Calculated properties

Crystal	System	Theory	Remark	Result
HF-treated amorphous Al2O3 (bare before treatment, 14.4 HF/nm² adsorbed)	1.11 nm² slab cell	r²SCAN+rVV10	a rebuilt layer, which a real surface needn't reach; one patch of a glass that a learned potential made; the slab may be too thin	average Bader charge before modification on lifted surface Al bonded to 2 added F 2.58 e; average Bader charge after modification on lifted surface Al bonded to 2 added F 2.62 e; average length of the intact Al–O back bonds before surface modification (lifted surface Al bonded to 2 added F) 1.754 Å; final mean length of the Al–O back bonds that survive modification, for surface Al lifted and bonded to 2 added F 1.842 Å
restructured amorphous InGaZnO4 surface bearing OH groups following uptake of 5.2 HCl per nm²	1.16 nm² slab cell	r²SCAN+rVV10	a rebuilt layer, which a real surface needn't reach; one patch of a glass that a learned potential made	average Bader charge before modification on lifted surface O bonded to 1 added H -1.24 e; average Bader charge after modification on lifted surface O bonded to 1 added H -1.22 e